BaPd4B(001) slab (Pnma), 17.9 Å film by SevenNet-0 (machine-learned potential) → γ_surf 0.68 J m-2
HfMoSb4(010) slab (Cm), 5.4 Å film by LDA (remark: doubtful: it includes the strain energy of another functional's geometry) → γ_surf 1.46 J m-2
LiCrGe2O6(001) slab (C2/c), 10.2 Å film by r2SCAN → γ_surf 1.33 J m-2
In2Ga2BAs5 (I-4m2), (100) surface, 5.9 Å film by optB88-vdW (remark: doubtful: it includes the strain energy of another functional's geometry) → γ_surf 0.65 J m-2
Ir7Rh3 (C2/m), (100) surface, 13.5 Å film by r2SCAN → γ_surf 2.92 J m-2
FeCo3(10-10) slab (P-3m1), 4.2 Å film by MEAM (force field) → γ_surf 2.01 J m-2
Mg3Ir2RhGa3 (P-62m), (10-10) surface, 18.8 Å film by MS1 (remark: doubtful: it includes the strain energy of another functional's geometry) → γ_surf 1.71 J m-2
Mn2Co4Ga2C(101) slab (I4/mmm), 12.6 Å film by PET-OMat-S (machine-learned potential) → γ_surf 1.78 J m-2
Bi2SeO6(110) slab (Ccce), 5.3 Å film by PBEsol → γ_surf 0.25 J m-2
ScRhCuAl (F-43m), (110) surface, 13.1 Å film by PBEsol → γ_surf 1.54 J m-2
RhAu8(001) slab (I4/mmm), 6.1 Å film by PBEsol → γ_surf 1.39 J m-2
Np2Pd2In(100) slab (P4/mbm), 7.5 Å film by LDA (remark: not the ground state) → γ_surf 1.68 J m-2